DFT results

formula; symmetry; method; shortest anomalous-dispersion wavelength λ_min of a waveguide [nm]
tetragonal double perovskite barium yttrium tantalate; -; MPB, on r²SCAN with the gap of HSE06; 590
In4SnTe7; #31; MPB, on r²SCAN+rVV10 with the gap of HSE06; 969
copper tantalum telluride (Cu3TaTe4); #215; MPB, on r²SCAN with the gap of HSE06; 831
CaLaAlO4; Cmcm; MPB, on r²SCAN with the gap of HSE06; 557
PbTiO4; #109; MPB, on r²SCAN with the gap of HSE06; 699